Relaxed structures from a DFT study of these cases:
- an As vacancy with added H near the interface of Al2O3 on cation-terminated In0.5Ga0.5As(001)
- an As vacancy near the interface of Al2O3 on cation-terminated In0.5Ga0.5As(001)

They can include metastable forms and reference structures, such as a clean host or a free molecule. Learned potentials proposed many of the starting structures, and made any amorphous part.

A periodic cell (Al58As47Ga28H3In28O98, charge +2), relaxed in r2SCAN:
262
Lattice="11.849 0 0 0 11.7451 0 0.4268 0.5867 31.418" pbc="T T T"
In 6.515 5.64 0.011
In 0.471 0.118 0.052
Ga 9.089 3.147 0.104
O 7.889 10.602 0.144
Ga 2.664 3.324 0.249
In 11.435 6.594 0.273
In 6.135 0.052 0.478
Ga 2.899 9.153 0.835
Ga 8.978 9.273 0.86
As 4.389 4.733 1.525
As 7.656 1.805 1.664
As 10.258 4.706 1.668
As 7.534 7.46 1.748
As 1.689 1.66 1.825
As 1.55 7.453 1.829
As 10.561 10.773 1.888
As 4.416 10.601 2.001
In 0.044 3.196 3.118
In 5.925 3.248 3.08
Ga 9.026 0.348 3.224
Ga 3.101 6.063 3.193
Ga 8.878 6.057 3.245
In 5.99 8.938 3.284
In 0.08 9.093 3.315
Ga 3.005 0.319 3.39
As 1.686 4.604 4.641
As 7.64 10.508 4.624
As 4.466 1.763 4.72
As 10.315 1.812 4.725
As 7.525 4.601 4.701
As 10.296 7.547 4.682
As 4.336 7.56 4.744
As 1.689 10.514 4.799
In 6.036 0.199 6.129
In 0.083 6.087 6.117
Ga 8.95 9.037 6.133
In 11.886 0.269 6.161
Ga 3.035 3.172 6.151
Ga 8.921 3.194 6.186
In 5.973 6.096 6.172
Ga 3.022 9.038 6.231
As 1.676 1.7 7.639
As 7.594 1.679 7.649
As 4.38 4.62 7.644
As 10.313 4.647 7.636
As 7.575 7.583 7.633
As 4.425 10.501 7.647
As 10.305 10.502 7.621
As 1.649 7.544 7.656
Ga 3.041 0.212 9.081
Ga 8.955 0.207 9.095
In 5.978 3.142 9.09
In 11.907 3.157 9.089
Ga 3.017 6.066 9.093
Ga 8.941 6.11 9.081
In 5.965 9.004 9.132
In 11.875 9.016 9.087
As 1.669 10.464 10.545
As 4.395 1.671 10.585
As 10.334 1.673 10.582
As 1.656 4.618 10.586
As 7.553 4.647 10.567
As 4.376 7.482 10.601
As 10.317 7.523 10.588
As 7.583 10.482 10.57
In 6.034 0.237 12.038
Ga 3.044 3.161 12.007
Ga 8.94 3.178 11.969
Ga 2.954 8.917 12.001
Ga 8.92 8.984 11.999
In 11.951 11.929 12.022
In 5.947 6.036 12.135
In 11.946 6.087 12.072
As 4.362 10.41 13.345
As 10.323 10.437 13.429
As 1.717 1.708 13.54
As 7.628 1.764 13.5
As 10.286 4.641 13.529
As 7.624 7.493 13.539
As 4.325 4.523 13.629
As 1.587 7.557 13.64
In 11.615 2.845 14.808
In 5.957 9.021 14.829
Ga 3.026 11.797 14.819
Ga 9.053 11.991 14.808
In 11.611 8.843 15.039
In 6.012 3.149 15.053
Ga 9.022 6.117 15.115
In 2.854 5.925 15.389
As 7.653 10.536 16.119
As 1.562 10.42 16.207
As 4.736 1.143 16.26
As 4.6 7.572 16.519
As 10.406 1.428 16.619
As 7.686 4.506 16.553
As 10.428 7.297 16.788
Ga 8.867 9.016 17.537
Ga 2.939 8.95 17.571
H 1.266 2.672 17.742
In 6.554 6.454 17.835
Ga 8.95 2.863 18.019
Ga 3.657 1.906 18.139
Ga 1.984 5.746 18.125
In 0.455 11.809 18.091
In 6.613 11.873 18.061
O 1.614 7.64 18.202
O 1.654 2.176 18.483
O 7.426 8.212 18.477
O 7.927 1.533 18.945
O 4.448 3.302 18.997
H 9.751 3.72 19.025
O 3.05 10.074 18.963
O 8.721 10.297 19.087
O 3.423 5.962 19.453
O 0.935 4.741 19.558
Al 0.879 8.302 19.634
O 3.968 0.872 19.66
O 11.32 9.327 19.735
O 5.85 10.52 19.664
Al 4.699 4.799 19.806
O 6.115 5.854 19.817
Al 7.258 9.395 19.801
O 11.687 11.773 20.028
Al 1.217 3.059 20.071
Al 10.146 10.742 20.146
Al 4.062 10.875 20.097
O 11.799 7.11 20.594
Al 8.026 1.514 20.773
Al 4.421 2.291 20.755
O 11.533 2.611 20.757
O 2.249 8.309 20.804
O 6.294 2.224 20.936
Al 3.138 6.84 20.971
O 9.612 0.59 21.12
O 2.633 2.981 21.091
Al 0.468 5.564 21.102
O 7.163 8.305 21.227
O 4.777 4.06 21.423
Al 6.24 6.76 21.377
Al 10.896 8.459 21.42
O 9.516 9.668 21.442
O 8.582 3.155 21.493
Al 11.459 0.939 21.684
O 3.24 10.621 21.74
Al 10.32 3.346 21.902
O 2.127 5.668 21.872
O 4.575 6.952 21.927
O 7.39 11.948 21.936
Al 6.781 3.718 21.959
O 10.969 4.987 22.112
O 4.353 1.15 22.22
Al 2.162 9.272 22.325
O 1.303 0.971 22.381
O 6.955 5.484 22.375
Al 3.064 4.151 22.456
O 9.84 7.471 22.477
Al 8.437 8.643 22.549
O 0.34 9.162 22.459
Al 6.035 1.076 22.676
Al 9.012 11.538 22.834
Al 2.882 12.041 22.867
O 10.885 11.502 23.038
O 11.054 2.345 23.172
O 6.545 2.717 23.39
Al 10.294 6.076 23.44
O 2.862 8.124 23.532
O 1.621 3.807 23.598
O 4.164 4.807 23.707
O 8.561 10.029 23.718
Al 1.127 2.097 23.8
Al 11.858 10.303 23.81
O 8.867 1.241 23.939
Al 3.812 6.612 23.856
O 7.602 7.747 23.859
O 1.864 10.415 23.978
Al 7.279 6.05 24.069
O 8.976 5.224 24.21
O 6.229 0.476 24.409
O 2.832 1.322 24.362
O 11.761 6.404 24.389
Al 7.367 1.811 24.647
Al 1.185 5.165 24.733
O 5.317 6.875 24.708
Al 10.348 1.72 24.888
Al 2.433 9.025 25.012
Al 8.194 8.983 25.139
O 12.123 1.489 25.209
Al 5.078 4.629 25.231
O 6.83 4.814 25.24
O 2.63 6.019 25.23
O 11.055 9.605 25.204
O 6.387 9.581 25.413
O 9.497 7.614 25.555
O 10.287 3.406 25.738
Al 8.582 4.183 25.698
Al 11.422 7.819 25.682
Al 3.719 1.474 25.902
Al 5.428 8.198 25.907
Al 6.109 11.248 25.893
O 4.672 3.023 25.955
O 7.874 2.571 26.091
O 1.274 8.368 26.137
O 3.749 8.805 26.133
O 9.772 0.538 26.255
O 1.068 4.343 26.299
O 4.593 11.817 26.552
O 8.626 9.747 26.714
Al 10.315 10.548 26.697
Al 0.758 1.09 26.835
O 4.559 5.372 26.863
Al 2.651 5.143 27.02
O 11.183 6.604 27.026
O 12.115 11.212 27.04
O 2.414 1.521 27.127
Al 11.443 3.711 27.085
Al 9.415 6.687 27.056
O 6.633 7.486 27.054
O 8.778 5.068 27.245
O 6.97 12.101 27.219
Al 8.494 1.303 27.379
Al 2.625 8.149 27.534
Al 4.888 3.684 27.731
O 11.562 2.109 27.849
O 1.949 6.509 27.949
Al 7.669 8.861 28.047
Al 5.644 6.349 28.09
O 3.137 3.847 28.198
O 10.854 9.476 28.2
O 4.214 7.605 28.305
O 6.309 4.632 28.434
Al 12.144 6.248 28.436
O 6.087 9.722 28.426
Al 5.439 12.14 28.381
O 4.934 2.12 28.473
O 8.863 2.692 28.539
O 8.898 7.487 28.471
O 1.991 9.564 28.635
Al 0.389 10.451 28.602
Al 8.053 4.241 28.713
O 11.784 4.535 28.678
Al 3.1 1.987 28.77
O 9.258 12.071 28.815
Al 10.567 1.459 29.22
O 3.733 11.933 29.16
Al 5.204 8.576 29.4
Al 10.026 8.501 29.465
O 8.469 9.526 29.526
O 6.177 7.113 29.724
O 11.469 7.218 29.671
Al 3.039 10.491 29.745
O 11.769 11.809 29.697
Al 8.104 11.182 29.802
O 6.541 12.042 29.843
O 1.727 2.167 29.91
Al 0.645 3.571 30.028
O 8.329 4.761 30.432
O 10.901 2.711 30.566
O 4.176 9.372 30.555
H 4.12 3.264 30.683
O 1.496 4.681 31.079
O 10.465 8.808 31.194
O 2.129 10.767 31.223

A periodic cell (Al58As47Ga28H3In28O98, charge +2), relaxed in r2SCAN:
262
Lattice="11.849 0 0 0 11.7451 0 0.4268 0.5867 31.418" pbc="T T T"
In 6.522 5.634 0.011
In 0.475 0.115 0.05
Ga 9.094 3.141 0.103
O 7.889 10.599 0.142
Ga 2.665 3.323 0.249
In 11.44 6.591 0.272
In 6.137 0.052 0.472
Ga 2.903 9.155 0.838
Ga 8.982 9.271 0.856
As 4.388 4.738 1.524
As 7.654 1.807 1.663
As 10.258 4.707 1.667
As 7.535 7.462 1.746
As 1.687 1.662 1.825
As 1.55 7.457 1.831
As 10.559 10.777 1.885
As 4.417 10.609 2.001
In 0.045 3.201 3.117
In 5.923 3.253 3.077
Ga 9.024 0.354 3.221
Ga 3.101 6.07 3.192
Ga 8.879 6.062 3.242
In 5.992 8.944 3.28
In 0.08 9.101 3.312
Ga 3.004 0.327 3.389
As 1.683 4.615 4.64
As 7.636 10.519 4.623
As 4.461 1.774 4.72
As 10.309 1.823 4.722
As 7.521 4.611 4.697
As 4.333 7.572 4.741
As 10.292 7.558 4.679
As 1.685 10.525 4.797
In 6.032 0.213 6.127
Ga 3.031 3.186 6.15
In 0.082 6.103 6.113
Ga 8.947 9.051 6.13
In 11.882 0.283 6.156
Ga 8.915 3.207 6.182
In 5.97 6.109 6.167
Ga 3.019 9.053 6.227
As 1.666 1.718 7.636
As 7.586 1.697 7.647
As 4.376 4.638 7.642
As 10.305 4.668 7.628
As 7.568 7.601 7.628
As 4.415 10.521 7.644
As 10.298 10.52 7.618
As 1.644 7.563 7.653
Ga 3.03 0.234 9.078
Ga 8.947 0.226 9.092
In 5.972 3.162 9.091
In 11.897 3.182 9.081
Ga 3.014 6.088 9.088
Ga 8.934 6.13 9.076
In 5.96 9.027 9.124
In 11.872 9.039 9.082
As 1.655 10.491 10.547
As 4.38 1.697 10.582
As 10.32 1.703 10.574
As 1.645 4.646 10.577
As 7.549 4.669 10.567
As 4.373 7.506 10.597
As 10.306 7.55 10.581
As 7.568 10.508 10.566
In 11.943 0.231 12.015
In 6.017 0.264 12.034
Ga 3.021 3.187 12
Ga 8.93 3.198 11.976
Ga 2.958 8.952 11.992
Ga 8.908 9.01 11.989
In 5.949 6.066 12.129
In 11.933 6.115 12.06
As 4.354 10.437 13.349
As 10.277 10.507 13.406
As 1.707 1.739 13.539
As 7.596 1.797 13.501
As 10.305 4.65 13.525
As 7.625 7.52 13.544
As 4.323 4.547 13.614
As 1.567 7.601 13.625
In 11.623 2.865 14.849
In 5.965 9.061 14.829
Ga 3.032 11.841 14.823
Ga 8.991 12.018 14.826
In 11.613 8.954 14.979
In 5.98 3.165 15.068
Ga 9.025 6.111 15.083
In 2.875 5.982 15.341
As 1.492 10.56 16.238
As 7.59 10.596 16.169
As 4.664 1.22 16.303
As 7.667 4.546 16.543
As 4.577 7.62 16.522
As 10.332 1.469 16.594
As 10.414 7.389 16.714
H 0.699 7.597 17.542
Ga 8.858 9.078 17.528
Ga 3.02 9.171 17.461
In 6.542 6.485 17.834
Ga 8.909 2.882 18.026
In 0.449 0.361 18.096
Ga 2.034 5.498 18.142
In 6.477 11.946 18.105
Ga 3.48 1.918 18.175
O 1.476 7.64 18.16
O 7.446 8.218 18.467
O 1.665 2.053 18.574
O 7.907 1.533 18.941
O 4.402 3.306 18.985
H 9.712 3.738 19.031
O 3.072 10.04 19
O 8.75 10.283 19.092
O 3.417 5.968 19.443
O 4.106 0.843 19.625
O 0.965 4.686 19.577
Al 0.898 8.325 19.712
O 5.864 10.488 19.676
Al 4.7 4.789 19.8
O 6.106 5.861 19.804
O 11.307 9.277 19.764
Al 7.284 9.391 19.803
Al 1.244 2.965 20.035
O 11.698 11.729 20.028
Al 10.169 10.718 20.145
Al 4.095 10.867 20.12
O 11.848 7.083 20.626
Al 4.443 2.281 20.735
Al 8.038 1.5 20.77
O 11.543 2.58 20.758
O 2.294 8.299 20.799
O 6.311 2.22 20.935
Al 3.158 6.817 20.985
O 9.618 0.573 21.114
O 2.653 2.954 21.108
Al 0.499 5.517 21.11
O 7.179 8.288 21.222
O 4.8 4.056 21.414
Al 6.254 6.747 21.374
Al 10.893 8.43 21.431
O 8.598 3.138 21.494
O 9.52 9.657 21.454
Al 11.471 0.907 21.664
O 3.253 10.611 21.748
Al 10.338 3.317 21.897
O 2.153 5.647 21.882
O 4.594 6.939 21.933
O 7.396 11.932 21.931
Al 6.796 3.705 21.957
O 10.985 4.96 22.109
O 4.369 1.139 22.209
Al 2.181 9.263 22.34
O 1.309 0.948 22.382
O 6.975 5.471 22.367
O 0.356 9.141 22.45
Al 3.077 4.119 22.46
O 9.838 7.445 22.478
Al 8.439 8.629 22.553
Al 6.047 1.066 22.673
Al 9.021 11.516 22.826
Al 2.897 12.046 22.859
O 10.894 11.481 23.03
O 11.065 2.331 23.181
O 6.559 2.704 23.389
Al 10.307 6.047 23.431
O 2.87 8.101 23.533
O 1.625 3.791 23.601
O 4.175 4.785 23.707
O 8.562 10.013 23.723
Al 1.12 2.082 23.793
Al 11.867 10.285 23.806
O 8.878 1.218 23.937
Al 3.816 6.587 23.858
O 7.601 7.731 23.861
O 1.869 10.386 23.982
Al 7.3 6.029 24.063
O 8.988 5.205 24.209
O 6.236 0.463 24.407
O 2.841 1.312 24.357
O 11.766 6.386 24.389
Al 7.379 1.794 24.643
Al 1.191 5.145 24.735
O 5.316 6.853 24.717
Al 10.355 1.703 24.887
Al 2.435 9 25.017
Al 8.194 8.969 25.142
O 12.13 1.469 25.21
Al 5.088 4.625 25.236
O 6.841 4.802 25.24
O 2.636 5.999 25.231
O 11.06 9.588 25.2
O 6.387 9.566 25.415
O 9.496 7.601 25.559
O 10.293 3.39 25.742
Al 8.591 4.167 25.699
Al 11.423 7.802 25.681
Al 3.725 1.466 25.899
Al 5.43 8.181 25.907
Al 6.113 11.236 25.891
O 4.678 3.016 25.959
O 7.881 2.555 26.089
O 1.276 8.347 26.142
O 3.751 8.786 26.139
O 9.778 0.524 26.257
O 1.072 4.329 26.303
O 4.598 11.809 26.551
O 8.627 9.734 26.716
Al 10.319 10.533 26.694
Al 0.763 1.075 26.835
O 4.564 5.363 26.87
Al 2.654 5.13 27.022
O 11.183 6.59 27.027
O 12.12 11.197 27.041
O 2.419 1.511 27.125
Al 11.447 3.696 27.087
Al 9.416 6.675 27.059
O 6.632 7.476 27.06
O 8.781 5.055 27.246
O 6.974 12.087 27.219
Al 8.499 1.29 27.378
Al 2.627 8.134 27.541
Al 4.892 3.673 27.734
O 11.568 2.095 27.851
O 1.951 6.494 27.953
Al 7.67 8.85 28.049
Al 5.644 6.339 28.097
O 3.139 3.835 28.202
O 10.855 9.464 28.2
O 4.213 7.593 28.318
O 6.312 4.621 28.439
Al 12.145 6.235 28.437
O 6.09 9.713 28.432
Al 5.441 12.129 28.377
O 4.937 2.11 28.476
O 8.866 2.68 28.54
O 8.899 7.475 28.474
O 1.991 9.55 28.641
Al 0.39 10.439 28.604
Al 8.056 4.23 28.714
O 11.784 4.523 28.679
Al 3.103 1.975 28.768
O 9.26 12.06 28.817
Al 10.57 1.447 29.22
O 3.734 11.921 29.157
Al 5.206 8.568 29.406
Al 10.028 8.491 29.465
O 8.47 9.515 29.529
O 6.181 7.106 29.729
O 11.47 7.207 29.672
Al 3.04 10.481 29.746
O 11.772 11.798 29.698
Al 8.103 11.172 29.799
O 6.541 12.034 29.841
O 1.732 2.158 29.913
Al 0.649 3.562 30.028
O 8.334 4.754 30.432
O 10.905 2.7 30.568
O 4.179 9.367 30.561
H 4.126 3.263 30.69
O 1.497 4.676 31.078
O 10.47 8.804 31.193
O 2.132 10.765 31.225

A periodic cell (Al58As47Ga28H3In28O98, charge +2), relaxed in r2SCAN:
262
Lattice="11.849 0 0 0 11.7451 0 0.4268 0.5867 31.418" pbc="T T T"
In 6.518 5.63 0.011
In 0.475 0.114 0.051
Ga 9.094 3.14 0.104
O 7.897 10.601 0.145
Ga 2.667 3.315 0.252
In 11.44 6.584 0.274
In 6.139 0.044 0.477
Ga 2.902 9.145 0.834
Ga 8.981 9.266 0.86
As 4.391 4.724 1.528
As 7.659 1.797 1.665
As 10.262 4.697 1.671
As 7.538 7.451 1.75
As 1.691 1.651 1.828
As 1.554 7.445 1.83
As 10.565 10.765 1.89
As 4.42 10.591 2.002
In 0.045 3.185 3.123
In 5.926 3.237 3.081
Ga 9.027 0.338 3.224
Ga 8.88 6.046 3.247
Ga 3.102 6.054 3.194
In 5.992 8.926 3.287
In 0.082 9.083 3.316
Ga 3.007 0.308 3.392
As 1.688 4.595 4.645
As 7.642 10.497 4.628
As 4.467 1.752 4.723
As 10.314 1.8 4.728
As 7.526 4.589 4.703
As 4.336 7.548 4.747
As 10.3 7.534 4.685
As 1.691 10.502 4.802
In 6.036 0.187 6.133
In 0.083 6.074 6.125
Ga 8.952 9.023 6.135
In 11.885 0.255 6.162
Ga 3.036 3.162 6.152
Ga 8.918 3.179 6.19
In 5.971 6.08 6.173
Ga 3.022 9.026 6.235
As 1.671 1.693 7.636
As 10.309 4.632 7.641
As 7.574 7.568 7.629
As 10.306 10.486 7.626
As 7.594 1.662 7.658
As 4.386 4.602 7.652
As 1.651 7.531 7.665
As 4.424 10.489 7.651
Ga 3.035 0.208 9.075
Ga 8.954 0.185 9.105
In 5.978 3.12 9.105
In 11.9 3.14 9.094
Ga 3.023 6.05 9.098
Ga 8.928 6.091 9.083
In 5.971 8.992 9.13
In 11.876 9.002 9.095
As 1.665 10.469 10.542
As 4.391 1.644 10.594
As 10.333 1.648 10.592
As 1.653 4.603 10.584
As 7.554 4.625 10.585
As 4.392 7.468 10.603
As 10.297 7.511 10.585
As 7.58 10.462 10.586
Ga 3.03 3.135 12.005
Ga 8.94 3.144 11.984
In 11.933 6.082 12.05
Ga 2.979 8.937 11.97
Ga 8.911 8.959 12.018
In 11.946 11.912 12.048
In 6.023 11.952 12.057
In 5.946 6.013 12.155
As 4.382 10.366 13.387
As 1.731 1.677 13.55
As 7.598 1.751 13.516
As 10.333 4.586 13.521
As 10.292 10.426 13.45
As 4.288 4.512 13.628
As 7.639 7.452 13.584
As 1.573 7.606 13.562
Ga 3.054 11.78 14.847
Ga 8.998 11.959 14.831
In 11.66 2.818 14.865
In 5.949 8.95 14.895
In 11.682 8.903 15.035
In 5.958 3.126 15.061
Ga 9.047 6.009 15.09
In 2.723 5.937 15.297
As 7.633 10.493 16.182
As 4.683 1.183 16.321
As 1.522 10.521 16.268
As 7.67 4.482 16.534
As 10.345 1.415 16.593
As 4.508 7.478 16.568
As 10.486 7.256 16.734
Ga 2.889 8.998 17.542
Ga 8.927 9.01 17.594
Ga 0.982 5.886 17.694
In 6.598 6.444 17.825
Ga 8.928 2.84 18.008
In 0.494 0.355 18.103
In 6.512 11.906 18.078
Ga 3.493 1.943 18.174
O 1.573 7.666 18.22
O 1.665 2.107 18.508
O 7.468 8.185 18.485
H 3.622 6.601 18.727
O 7.907 1.517 18.936
O 4.442 3.325 18.974
H 9.727 3.713 19.003
O 3.102 10.034 18.982
O 8.762 10.267 19.1
O 0.833 4.801 19.447
O 3.496 6.058 19.526
O 4.083 0.866 19.637
Al 0.902 8.353 19.675
O 5.874 10.497 19.672
Al 4.746 4.785 19.815
O 6.142 5.862 19.815
O 11.311 9.327 19.765
Al 7.284 9.392 19.803
Al 1.219 3.084 19.923
O 11.711 11.773 20.032
Al 10.18 10.757 20.148
Al 4.091 10.88 20.103
O 11.823 7.138 20.608
Al 4.431 2.314 20.724
O 11.561 2.638 20.727
Al 8.038 1.524 20.762
O 2.268 8.359 20.835
O 6.316 2.271 20.934
O 2.615 3.034 21.03
Al 0.464 5.562 21.044
O 9.624 0.61 21.105
Al 3.136 6.903 21.082
O 7.186 8.307 21.229
O 4.766 4.084 21.424
Al 6.261 6.767 21.388
Al 10.9 8.479 21.432
O 8.61 3.167 21.486
O 9.524 9.71 21.472
Al 11.493 0.959 21.652
O 2.124 5.659 21.821
O 3.266 10.654 21.757
Al 10.354 3.353 21.875
O 7.394 11.969 21.926
Al 6.84 3.727 21.969
O 4.608 6.971 21.967
O 10.977 5.003 22.087
O 4.363 1.214 22.214
O 1.324 0.991 22.377
Al 3.06 4.152 22.432
O 6.976 5.492 22.381
Al 2.166 9.321 22.359
O 9.844 7.485 22.477
O 0.344 9.181 22.467
Al 8.446 8.662 22.56
Al 6.046 1.108 22.668
Al 9.032 11.539 22.814
Al 2.909 12.094 22.849
O 10.903 11.527 23.032
O 11.076 2.364 23.16
O 6.571 2.734 23.396
Al 10.307 6.078 23.422
O 2.859 8.114 23.528
O 1.631 3.822 23.594
O 4.158 4.814 23.711
O 8.562 10.047 23.731
Al 1.125 2.114 23.789
Al 11.858 10.32 23.817
O 8.882 1.244 23.928
Al 3.828 6.615 23.899
O 7.61 7.76 23.863
O 1.864 10.406 23.993
Al 7.291 6.063 24.08
O 8.989 5.24 24.213
O 6.231 0.489 24.401
O 2.842 1.331 24.362
O 11.765 6.408 24.388
Al 7.386 1.809 24.644
Al 1.191 5.171 24.735
O 5.336 6.884 24.729
Al 10.36 1.721 24.874
Al 2.427 9.016 25.017
Al 8.199 8.995 25.147
O 12.133 1.493 25.202
Al 5.091 4.607 25.225
O 6.841 4.814 25.238
O 2.632 6.031 25.244
O 11.055 9.611 25.206
O 6.392 9.588 25.422
O 9.498 7.624 25.568
O 10.297 3.407 25.732
Al 8.595 4.185 25.692
Al 11.419 7.821 25.683
Al 3.725 1.469 25.902
Al 5.435 8.207 25.926
Al 6.114 11.258 25.884
O 4.686 3.011 25.956
O 7.886 2.572 26.089
O 1.271 8.364 26.146
O 3.748 8.802 26.132
O 9.781 0.541 26.249
O 1.078 4.343 26.299
O 4.599 11.814 26.553
O 8.63 9.753 26.725
Al 10.319 10.552 26.7
Al 0.764 1.09 26.829
O 4.569 5.361 26.858
Al 2.659 5.141 27.024
O 11.186 6.6 27.025
O 12.12 11.214 27.04
O 2.421 1.518 27.127
Al 11.451 3.711 27.082
Al 9.419 6.686 27.06
O 6.646 7.486 27.063
O 8.785 5.065 27.245
O 6.975 12.105 27.214
Al 8.504 1.303 27.373
Al 2.628 8.145 27.536
Al 4.896 3.678 27.731
O 11.57 2.109 27.846
O 1.956 6.505 27.957
Al 5.654 6.341 28.087
Al 7.678 8.86 28.054
O 3.145 3.843 28.2
O 10.861 9.474 28.202
O 4.224 7.601 28.296
O 6.318 4.625 28.432
Al 12.149 6.245 28.435
O 6.094 9.717 28.434
Al 5.446 12.136 28.379
O 4.94 2.116 28.476
O 8.876 2.688 28.539
O 8.905 7.483 28.479
O 1.996 9.561 28.636
Al 0.396 10.451 28.601
Al 8.062 4.235 28.712
O 11.79 4.532 28.678
Al 3.106 1.982 28.77
O 9.266 12.065 28.809
Al 10.571 1.459 29.215
O 3.741 11.927 29.161
Al 5.209 8.568 29.401
Al 10.035 8.498 29.468
O 8.478 9.523 29.533
O 6.176 7.102 29.727
O 11.477 7.214 29.672
Al 3.045 10.486 29.745
O 11.774 11.808 29.697
Al 8.114 11.181 29.801
O 6.55 12.04 29.841
O 1.734 2.163 29.912
Al 0.651 3.567 30.027
O 8.334 4.753 30.433
O 10.907 2.707 30.566
O 4.178 9.362 30.555
H 4.125 3.254 30.69
O 1.501 4.674 31.083
O 10.471 8.8 31.198
O 2.135 10.764 31.224
